grain boundary diffusion of Br along the Σ5 (310)[001] symmetric tilt grain boundary in fcc Rh by RPBE (remark: the same calculation in r2SCAN missed its lab check) => excess energy of Br on a substitutional site over the most favorable Br configuration there 0.00 eV, relative energy of the substitutional Br–vacancy pair on Rh sites, referenced to the most stable Br state there 0.29 eV, excess energy of interstitial or interstitialcy Br over the most favorable Br state there 0.65 eV